r2SCAN meta-GGA gives vacancy-mediated Zn diffusion in ruthenium aluminide (RuAl) (space group Pm-3m, #221) (replacing ruthenium, with a ruthenium-site vacancy as its partner) (remark: this method missed its lab check; an upper bound) an extrinsic diffusion activation energy (fixed vacancy concentration) of 2.13 eV.

r2SCAN meta-GGA predicts that Y migration by the vacancy mechanism in NiSi (space group Pnma) (on Ni's site, paired with a vacancy of Ni, axes b < a < c) (remark: this method missed its lab check) has an extrinsic diffusion activation energy (fixed vacancy concentration) of 0.53 eV.

r2SCAN meta-GGA gives Ni migration by the vacancy mechanism in CuAl2 (space group I4/mcm) (on Al's site, paired with a vacancy of Al) (remark: this method missed its lab check) an extrinsic diffusion activation energy (fixed vacancy concentration) of 0.72 eV.

r2SCAN meta-GGA gives vacancy-mediated Mg diffusion in titanium disilicide (TiSi2) (space group Fddd, #70) (Si-site substitutional–vacancy pair, vacancy also on the Si site, a shortest and c longest axis) (remark: this method missed its lab check) an extrinsic diffusion activation energy (fixed vacancy concentration) of 0.66 eV.

r2SCAN meta-GGA gives Al migration by the vacancy mechanism in NbC (space group Fm-3m) (on C's site, paired with a vacancy of C) (remark: this method missed its lab check) an extrinsic diffusion activation energy (fixed vacancy concentration) of 2.04 eV.

r2SCAN meta-GGA gives vacancy-mediated Zn diffusion in titanium nitride (TiN) (space group Fm-3m, #225) (replacing nitrogen, with a nitrogen-site vacancy as its partner) (remark: this method missed its lab check) an extrinsic diffusion activation energy (fixed vacancy concentration) of 2.83 eV.

PBEsol on r2SCAN geometries predicts that vacancy-mediated Cu diffusion in vanadium aluminum carbide (V2AlC) (space group P6_3/mmc, #194) (replacing aluminum, with an aluminum-site vacancy as its partner) (remark: the same calculation in r2SCAN missed its lab check) has an extrinsic diffusion activation energy (fixed vacancy concentration) of 0.94 eV.

PBEsol on r2SCAN geometries gives Mo migration by the vacancy mechanism in TaN (space group P-6m2) (on Ta's site, paired with a vacancy of Ta) (remark: the same calculation in r2SCAN missed its lab check) an extrinsic diffusion activation energy (fixed vacancy concentration) of 3.54 eV.